Task: estimate the hybrid DFT (HSE06) result for a (1 0 0) slab of Ti-Nb-Zn compound Ti4Nb4Zn (space group I4/mmm, tetragonal) (slab thickness = 9.4 Å).
Answer: near-Fermi-level density of states (DOS, window half-width ≈ 0.2 eV) 0.826 states/eV per atom

Q: What does hybrid DFT (HSE06) give for the (101) surface of V4SiSb2 (space group I4/mcm) (10.5 Å film)?
A: The near-Fermi-level density of states (DOS, window half-width ≈ 0.2 eV) is 0.486 states/eV per atom.

Q: What does DFT (PBEsol) give for the (110) surface of MgSc2Hf (space group P4/mmm) (6.8 Å film)?
A: The near-Fermi-level density of states (DOS, window half-width ≈ 0.2 eV) is 1.468 states/eV per atom.

Task: estimate the DFT (r2SCAN) result for a (1 1 0) slab of Sc-Pt-Ni-Sn compound ScPtNiSn (space group F-43m, cubic) (slab thickness = 4.5 Å).
Answer: near-Fermi-level density of states (DOS, window half-width ≈ 0.2 eV) 0.694 states/eV per atom

Q: What does DFT (PBEsol) give for a (1 1 0) slab of Nb-Mo compound Nb5Mo (space group P4/mmm, tetragonal) (slab thickness = 4.6 Å) (remark: doubtful)?
A: The near-Fermi-level density of states (DOS, window half-width ≈ 0.2 eV) is 1.206 states/eV per atom.

Task: estimate the PBEsol+SOC result for a (0 1 0) slab of Fe-Co-Pt compound FeCo3Pt (space group P21/m, monoclinic) (slab thickness = 3.6 Å).
Answer: near-Fermi-level density of states (DOS, window half-width ≈ 0.2 eV) 1.444 states/eV per atom, largest single-site spin moment (m_max) 2.989 μ_B and magnitude of the largest atomic orbital magnetic moment 0.120 μ_B

Q: What does DFT (PBEsol) give for a (0 1 0) slab of Ba-Co-Ga compound BaCo2Ga5 (space group Immm, orthorhombic) (slab thickness = 13.7 Å)?
A: The near-Fermi-level density of states (DOS, window half-width ≈ 0.2 eV) is 0.605 states/eV per atom.

Q: What does DFT (PBEsol) give for the Ti-Ir-Rh compound Ti4IrRh (space group P4/mmm, tetragonal)?
A: The near-Fermi-level density of states (DOS, window half-width ≈ 0.2 eV) is 0.420 states/eV per atom.

Task: estimate the hybrid DFT (HSE06) result for a (1 1 0) slab of Sc-Ni-Al compound ScNi2Al (space group Fm-3m, cubic) (slab thickness = 6.3 Å) (remark: doubtful).
Answer: near-Fermi-level density of states (DOS, window half-width ≈ 0.2 eV) 0.547 states/eV per atom

Q: What does DFT (r2SCAN) give for a (0 1 0) slab of iron chromium sulfide FeCr2S4 (space group C2/m, monoclinic) (slab thickness = 7.8 Å) (remark: doubtful: the cell isn't fully relaxed)?
A: The near-Fermi-level density of states (DOS, window half-width ≈ 0.2 eV) is 0.226 states/eV per atom, the spin polarisation near the Fermi level is 69.01 % and the largest single-site spin moment (m_max) is 3.197 μ_B.

Q: What does r2SCAN+SOC give for the (10-10) surface of LaAu2ZnGa2 (space group P-3m1) (11.4 Å film)?
A: The near-Fermi-level density of states (DOS, window half-width ≈ 0.2 eV) is 0.528 states/eV per atom.

Q: What does DFT (r2SCAN) give for a (1 0 0) slab of scandium manganese phosphide ScMn4P2 (space group P42/mnm, tetragonal) (slab thickness = 13.5 Å) (remark: doubtful)?
A: The near-Fermi-level density of states (DOS, window half-width ≈ 0.2 eV) is 0.768 states/eV per atom.

Q: What does DFT (PBEsol) give for the (010) surface of W2GeSi3 (space group Immm) (4.0 Å film)?
A: The near-Fermi-level density of states (DOS, window half-width ≈ 0.2 eV) is 1.068 states/eV per atom.

Task: estimate the PBEsol+SOC result for the (100) surface of Pu2Pd2In (space group P4/mbm) (3.7 Å film) (remark: not the ground state).
Answer: near-Fermi-level density of states (DOS, window half-width ≈ 0.2 eV) 3.401 states/eV per atom, largest single-site spin moment (m_max) 5.049 μ_B and magnitude of the largest atomic orbital magnetic moment 2.777 μ_B

Q: What does DFT (PBEsol) give for a (0001) slab of vanadium selenide V3Se4 (space group P63/m, hexagonal) (slab thickness = 6.6 Å)?
A: The near-Fermi-level density of states (DOS, window half-width ≈ 0.2 eV) is 0.964 states/eV per atom.

Task: estimate the OFR2 result for a (0 1 0) slab of Co-Ga-Al compound Co6GaAl5 (space group Cmmm, orthorhombic) (slab thickness = 12.0 Å).
Answer: near-Fermi-level density of states (DOS, window half-width ≈ 0.2 eV) 0.517 states/eV per atom

Task: estimate the DFT (r2SCAN) result for the Fe-Al compound Fe4Al3 (space group I4/mmm, tetragonal).
Answer: near-Fermi-level density of states (DOS, window half-width ≈ 0.2 eV) 0.454 states/eV per atom, spin polarisation near the Fermi level -22.11 % and largest single-site spin moment (m_max) 2.654 μ_B

Task: estimate the HSE12s result for ScNi2Al2 (space group P4/nmm).
Answer: near-Fermi-level density of states (DOS, window half-width ≈ 0.2 eV) 0.413 states/eV per atom

Q: What does DFT (r2SCAN) give for a (1 0 0) slab of Pd-Au-In compound Pd4AuIn (space group C2/m, monoclinic) (slab thickness = 8.4 Å)?
A: The near-Fermi-level density of states (DOS, window half-width ≈ 0.2 eV) is 0.598 states/eV per atom.

Q: What does WC give for a (1 1 0) slab of Pt-Au-Zn compound Pt3AuZn4 (space group P4/mmm, tetragonal) (slab thickness = 4.0 Å)?
A: The near-Fermi-level density of states (DOS, window half-width ≈ 0.2 eV) is 0.389 states/eV per atom.

Task: estimate the rVV10+SOC result for an ultrathin sheet of ErHCl (space group R-3m, rhombohedral) (1 layer thick).
Answer: near-Fermi-level density of states (DOS, window half-width ≈ 0.2 eV) 2.473 states/eV per atom, largest single-site spin moment (m_max) 2.416 μ_B and magnitude of the largest atomic orbital magnetic moment 2.000 μ_B

Task: estimate the r2SCAN+D4 result for the (100) surface of Sb4SeTe5 (space group Imm2) (6.5 Å film).
Answer: near-Fermi-level density of states (DOS, window half-width ≈ 0.2 eV) 0.385 states/eV per atom

Task: estimate the DFT (LDA) result for Zr3Ti2N5 (space group I4/mmm).
Answer: near-Fermi-level density of states (DOS, window half-width ≈ 0.2 eV) 0.400 states/eV per atom

Q: What does LDA+U give for the UCuPO (1 0 0) surface (space group P4/nmm, tetragonal) (slab thickness = 5.6 Å)?
A: The near-Fermi-level density of states (DOS, window half-width ≈ 0.2 eV) is 0.186 states/eV per atom, the spin polarisation near the Fermi level is -10.78 % and the largest single-site spin moment (m_max) is 1.747 μ_B.

Task: estimate the DFT (PBEsol) result for the Cs2IrFCl5 (1 0 0) surface (space group I4mm, tetragonal) (slab thickness = 7.1 Å).
Answer: near-Fermi-level density of states (DOS, window half-width ≈ 0.2 eV) 0.808 states/eV per atom, spin polarisation near the Fermi level -87.99 % and largest single-site spin moment (m_max) 0.483 μ_B

Q: What does hybrid DFT (HSE06) give for a (1 1 0) slab of Mg-La-Au-Ag compound Mg4La2AuAg (space group Amm2, orthorhombic) (slab thickness = 8.0 Å)?
A: The near-Fermi-level density of states (DOS, window half-width ≈ 0.2 eV) is 0.576 states/eV per atom.

Task: estimate the GAM result for TiGe2 (space group P6222).
Answer: near-Fermi-level density of states (DOS, window half-width ≈ 0.2 eV) 0.451 states/eV per atom

Task: estimate the DFT (r2SCAN) result for a (0 0 1) slab of Hf-Nb-Mo compound HfNb2Mo8 (space group C2/m, monoclinic) (slab thickness = 6.9 Å).
Answer: near-Fermi-level density of states (DOS, window half-width ≈ 0.2 eV) 0.917 states/eV per atom

Task: estimate the r2SCAN+rVV10 result for a (10-11) slab of nickel germanide Ni3Ge2 (space group R-3m, rhombohedral) (slab thickness = 8.3 Å).
Answer: near-Fermi-level density of states (DOS, window half-width ≈ 0.2 eV) 0.614 states/eV per atom

Task: estimate the r2SCAN+rVV10+SOC result for the (100) surface of Ca2Pd3 (space group P4/mbm) (3.5 Å film).
Answer: near-Fermi-level density of states (DOS, window half-width ≈ 0.2 eV) 0.454 states/eV per atom

Task: estimate the DFT (PBEsol) result for a (1 0 0) slab of Zr-Ag compound Zr4Ag3 (space group I4/mmm, tetragonal) (slab thickness = 6.7 Å).
Answer: near-Fermi-level density of states (DOS, window half-width ≈ 0.2 eV) 1.079 states/eV per atom

Task: estimate the hybrid DFT (HSE06) result for a (0 0 1) slab of scandium nickel arsenide ScNi4As2 (space group P42/mnm, tetragonal) (slab thickness = 7.4 Å).
Answer: near-Fermi-level density of states (DOS, window half-width ≈ 0.2 eV) 0.567 states/eV per atom